Simulation summary

Compound & Symmetry & Case & Method & Remark & Result \\
\hline
AgSn3 & P-6m2, no. 187 & - & PBE & - & C13 39.65 GPa; C33 84.58 GPa; C44 8.13 GPa; isotropically averaged Drude plasma energy 7.392 eV; basal-plane Drude plasma energy ħω_p 7.981 eV; c-axis Drude plasma frequency 6.045 eV \\
CdMnSe2 & R-3m & -0.75% uniaxial strain along [0001] & MACE-MPA-0 (machine-learned potential) & - & cell volume per atom 22.1 Å³/atom \\
ordered In0.75Al0.25As & Pmm2, no. 25 & - & PET-OMat-S (machine-learned potential) & - & cell volume per atom 27.9 Å³/atom \\
ZrTa2Nb2N5 & R3m, no. 160 & - & PET-OMat-S (machine-learned potential) & - & compression modulus 279 GPa \\
Pt3RhAl4 & R3, no. 146 & - & PET-OMat-S (machine-learned potential) & - & cell volume per atom 14.6 Å³/atom \\
Mg3N2O8 & P21/c, no. 14 & ε = +2% along [001], all other strain components zero & PBE0@PBE & - & calculated minimum direct band gap 7.792 eV \\
Sr2HfZrO6 & Fm-3m & at 5 GPa & PBE & - & calculated minimum direct band gap 3.612 eV \\
AlBN2 & Pmma & at 3 GPa & HSE06@PBE & - & calculated E_gap 3.44 eV \\
In2B2P3As & Pmm2, no. 25 & biaxially strained by +0.75% in the (100) plane & PET-OMat-S (machine-learned potential) & - & cell volume per atom 18.8 Å³/atom \\
RbO4Cl & F-43m, no. 216 & - & PBE & without LO-TO splitting & highest optical phonon frequency at Γ 1015 cm^-1 \\
LiMgSn & P63/mmc, no. 194 & - & PBEsol & - & formation energy from the elements -0.27 eV/atom \\
A-type Gd2O3 & - & biaxially strained by -1% in the (0001) plane & HSE06 & - & net magnetic moment μ 2.80 μ_B/atom \\
LiCuSb & P63mc, no. 186 & - & PBEsol & - & cell volume per atom 17.4 Å³/atom \\
GaBN2 & R3m, no. 160 & - & MS2 & - & electron band mass 0.44 m0 \\
TiTaNbCo9 & P4mm, no. 99 & (100) in-plane biaxial strain of +1.6%, no out-of-plane cell relaxation & MACE-MPA-0 (machine-learned potential) & - & E_strain 8.809 meV per atom; ⟨σ_∥⟩ (tension positive) 7.106 GPa \\
CeFeCoGe2 & I-4m2, no. 119 & biaxially strained by +2% in the (001) plane & PBEsol & - & cell volume per atom 16.2 Å³/atom \\
Pb2SnGe & P-4m2 & -2% uniaxial strain along [110] & PET-OMAD-S (machine-learned potential) & - & cell volume per atom 34.6 Å³/atom \\
delafossite AgTaN2 & R-3m & +2% biaxial strain in the (0001) plane & PBE & - & hole conductivity effective mass (directional harmonic mean) 0.327 m0; E_strain 12.11 meV per atom; ⟨σ_∥⟩ (tension positive) 7.025 GPa \\
InAlPSb & P-4m2, no. 115 & ε = -3% along [100], all other strain components zero & SevenNet-l3i5 (machine-learned potential) & without LO-TO splitting & highest optical phonon frequency at Γ 364 cm^-1 \\
NbRuN2 & P-6, no. 174 & under 1.5 GPa & PBEsol & - & N(E) within ~0.4 eV of E_F 0.627 states/eV per atom \\
CuAu-ordered GaP0.5As0.5 & P-4m2, no. 115 & biaxially strained by -1.6% in the (001) plane & PBE & - & electron band mass 0.06 m0 \\
TiTa5C6 & P-3m1, no. 164 & - & PET-OMAD-S (machine-learned potential) & - & compression modulus 293 GPa \\
Sn2PtS5Se & P3m1, no. 156 & uniaxially strained by +1% along [0001] & PBE+D3(BJ) & - & electron band mass 0.38 m0 \\
NaCa2Ta3O10 & P4/mmm & - & r2SCAN & - & formation energy from the elements -3.07 eV/atom \\